Computed values

1. HfO2 (hafnium oxide) in P21/c, baddeleyite structure, axes a < b < c, β = 100°, in compression along [001], other stresses relaxed: DFT-r2SCAN stiffness of the softest long-wavelength acoustic wave (at 16% compressive strain) 18.8 GPa, stiffness of the softest long-wavelength acoustic wave (at 18% compressive strain) 56.4 GPa
2. XeF2 on dried a-SiO2, free OH density 1.4 × 10¹⁴ cm⁻², with strained, exposed Si, coverage 0.69 per nm², intact: r2SCAN+rVV10 (remark: one small patch, and a learned potential made the glass; the surface is metastable, as it has a lower form; at best metastable, as a reacted form is lower in r2SCAN+rVV10) shortest bond from adsorbate F to surface Si 1.78 Å, largest change in Xe-F bond length on adsorption 0.203 Å
3. 2H-aluminum nitride, yttrium-for-aluminum substitution (Y_Al), neutral, 1e20 defects/cm³, averaged over directions: PBEsol (partly with r2SCAN force constants) + T-matrix and Boltzmann transport (remark: the same calculation in r2SCAN missed its lab check) reduction of the lattice thermal conductivity at 300 K 61 %, added thermal resistivity at 300 K 4.9 m K/kW
4. bare Si(100), with buckled dimers (p(2×2)) versus amorphous SiO2 with 4.1 OH per nm², initial uptake of B2H6 with no inhibitor, precursor at 10 Pa: transition-state theory on optB88-vdW//r2SCAN+rVV10 (no better than guessing on published processes) (remark: r2SCAN+rVV10 missed its lab check on sticking probabilities; first steps on ideal surfaces, not a film's selectivity; one patch of a glass that a learned potential made; the limits are for a further step that takes 1 s or no time; the slab has a lower form; this approach missed its lab check on selectivity; uptake on bare Si may be too low) lower limit of log10 of the uptake rate on bare Si over that on SiO2 (400 °C) 3.5, lower limit of log10 of the uptake rate on bare Si over that on SiO2 (500 °C) 1.5, lower limit of log10 of the uptake rate on bare Si over that on SiO2 (600 °C) -0.1, upper limit of log10 of the uptake rate on bare Si over that on SiO2 (400 °C) 6.2, upper limit of log10 of the uptake rate on bare Si over that on SiO2 (500 °C) 5.3, upper limit of log10 of the uptake rate on bare Si over that on SiO2 (600 °C) 4.7
5. bare W(110) surface, reaction Mo(MeCp)(CO)2(NO) → O* + C8H7MoNO2* (Mo(MeCp)(CO)2(NO) = dicarbonyl(methylcyclopentadienyl)(nitrosyl)molybdenum) at a full inhibitor layer of butanethiol (bound by BuSH → C4H9* + S* + ½ H2; 2.7 per nm²), 1.48 nm² cell: optB88-vdW//r2SCAN+rVV10 (remark: not checked against measurements; the inhibitors move aside, over an unknown barrier) reaction energy (from the separated reactants to the adsorbed products) -4.68 eV
6. silicon-I, substitutional indium (In_Si), charge -1: DFT-HSE06 on-site force constant of In (in any direction) 11.2 eV/Å²
7. low-density non-crystalline InGaZnO4 (mass density 5.24 g/cm³), O atom (bonded to 1 In, 1 Ga and 1 Zn; to 2 In, 1 Ga and 1 Zn without the defect; 3.65 Å from the defect) at an O vacancy holding two H (charge 0; as two H on metals; the missing O was bonded to 2 Ga and 1 Zn; nearest metals Ga at 1.9 Å, Zn at 2.1 Å, Ga at 2.2 Å, In at 3.4 Å and Ga at 3.7 Å): HSE06 on r2SCAN geometries (remark: such values missed their lab check; a learned potential made the glass) quadrupole coupling C_Q of ¹⁷O 3.64 MHz
8. GaSb (gallium antimonide) in F-43m, glide on (111) with slip vector 1/2[1-10], in the shuffle set, under 3% compressive strain along the plane's normal, counting the work against that constant stress: DFT-r2SCAN slip vector length 4.336 Å